Calculated properties

We ran DFT-PBEsol on ordered Mg0.5Cd0.5S (space group R3m, No. 160) and found that its total-energy difference E − E_P-4m2 is 1.96 meV/atom.
When Al2CO (space group I-42d) is calculated with MS2 (remark: doubtful: it includes the strain energy of another functional's geometry), the total-energy difference E − E_P-4m2 is 0.08 meV/atom.
We ran DFT (LDA) on ordered Mg0.5Hg0.5S (space group Pmc21, No. 26) and found that its total-energy difference E − E_P-4m2 is -0.68 meV/atom.
When CuPt-ordered In0.5Ga0.5P is calculated with GFN1-xTB (tight binding), the total-energy difference E − E_P-4m2 is 8.32 meV/atom.
When chalcopyrite Ga0.5Al0.5N is calculated with MN15 (remark: doubtful: it includes the strain energy of another functional's geometry), the total-energy difference E − E_P-4m2 is -1.34 meV/atom.
We ran DFT-r2SCAN on Cd2SSe (space group P3m1) and found that its total-energy difference E − E_P-4m2 is 0.58 meV/atom.
When GaAlP2 (space group R3m) is calculated with WC (remark: doubtful: it includes the strain energy of another functional's geometry), the total-energy difference E − E_P-4m2 is -1.15 meV/atom.
When CuPt-ordered Ga0.5Al0.5As is calculated with DFT (LDA) (remark: doubtful: it includes the strain energy of another functional's geometry), the total-energy difference E − E_P-4m2 is -1.33 meV/atom.